DFT results

crystal	space group	system	method	energy gap from paramagnetic DMFT [eV]	largest long-time local moment (z component, paramagnetic DMFT) [μ_B]	max. local √⟨m_z²⟩ (DMFT) [μ_B]
cubic Hf₈CoPd₉Sn₈	F4̄3m	double counting: fixed, bands: r2scan, kelvin: 600	r2SCAN+DMFT at 600 K with a fixed double counting, paramagnetic	0.0	1.41	1.71